Computed values

According to DD-RSH-CAM, substitutional bismuth on the gallium site in luzonite Ga0.75Al0.25As (space group P-43m) (an ordered alloy) has a shortest Bi–As bond length, q = +2 of 2.66 Å, an off-center distance of the Bi dopant, charge state +2 of 0.01 Å, a shortest Bi–As bond length, q = +1 of 2.72 Å, an off-center distance of the Bi dopant, charge state +1 of 0.01 Å, a shortest Bi–As bond length, q = 0 of 2.77 Å and an off-center distance of the Bi dopant, charge state 0 of 0.02 Å.